First-principles data

Task: estimate the MS-PBEl result for Cu2FeAl2 (I4/mmm, no. 139).
Answer: average DOS within approximately ±0.2 eV of the Fermi level 0.303 states/eV per atom